Calculated properties

Crystal	Symmetry	System	experiment	Theory	Remark	Result
Ir-Be-Ga compound Ir2BeGa	Fm-3m, #225	N interstitial defect (N_i)	-	r²SCAN	-	binding energy of one added N atom -2.42 eV; volume that one added N atom takes up 7.8 Å³; change of the cell's net moment with one N atom added 0.00 μB
Nd2Be2GeO7	P-42_1m, #113	-	-	r²SCAN	-	binding energy of a hydrogen-like donor 81.3 meV; orbital radius of a hydrogen-like donor 8.1 Å; static permittivity that screens a point charge 11.1
NiMnF6	R-3	transition: Curie	Curie-Weiss temperature = 44 K (LiSbF6 type)	r2SCAN+U fit to orders	-	mean-field Curie temperature by the fit to orders 63 K; Curie-Weiss temperature by the fit to orders 60 K; magnon bandwidth by the fit to orders 27 meV; spin-wave stiffness by the fit to orders 26 meV Å²
Ti-Mo compound TiMo2	I4/mmm, #139	-	-	r²SCAN	-	bulk modulus 203 GPa
tau-boride Zr2Co21B6	-	-	-	r²SCAN	-	largest atomic moment 2.13 μB; magnetisation 1.09 T; size of the spin polarisation at Fermi level 63 %; lead of parallel spins over the best other order 19 meV per magnetic atom
AlThSbO6	P-31c, #163	ion: O, by: vacancy, directions: 3	-	HSE06 (on a learned potential's structures, which DFT didn't relax again where its forces were small, with any size correction from that potential's own relaxations, and in HSE06's lattice)	here with no correction for the supercell's size	migration barrier for O by vacancies in all three directions, by HSE06 2.18 eV
CaAsS3	P21/c	-	-	derived from HSE06, and from the study of self-trapping (r2SCAN+rVV10, with the carrier's self-interaction removed), with any spin-orbit correction	-	calculated band gap, with any spin-orbit shift, less the depth of the self-trapped hole's level 2.46 eV
Cu2CdSiSeS3	Cm	neutral Cu vacancy, Cu-rich	-	r²SCAN	-	formation energy 0.49 eV
lanthanum tin oxide (La2SnO5)	Pnma, #62	-	-	r²SCAN	-	formation energy -3.03 eV/atom
Sr-Pd-Zn compound Sr4Pd3Zn	Pmm2, #25	-	-	r2SCAN+rVV10	-	shear modulus 18 GPa; Young's modulus 46 GPa
Zr3TiGe4O12	Pm, #6	-	-	r²SCAN	-	depth of the self-trapped electron's level 1.45 eV; electron self-trapping energy 0.66 eV; self-trapping energy of an electron on a metal or metalloid 0.66 eV
barium calcium aluminum oxide (BaCaAl4O8)	Imm2, #44	-	-	r2SCAN for the defects, against the other code's G0W0 band edges	-	n-type doping limit below G0W0's conduction-band bottom 0.28 eV
scandium hafnium nitride (ScHf4N5)	R-3m, #166	O interstitial defect (O_i)	-	r²SCAN	-	binding energy of one added O atom 1.00 eV; volume that one added O atom takes up 12.0 Å³; change of the cell's net moment with one O atom added 0.00 μB
Ag2CdGeSeS3	Cm, #8	-	-	r²SCAN	-	magnetic moment 0.00 μB/atom
Sc3AgN	Imma	-	-	r²SCAN	-	density 4.97 g/cm³; energy above competing phases -29 meV/atom; cohesive energy 4.97 eV/atom; states at Fermi level 0.84 per eV per atom
P4Se4	P2_1/c, #14	-	-	r2SCAN+rVV10	-	density 3.66 g/cm³; energy above competing phases 47 meV/atom; cohesive energy 3.16 eV/atom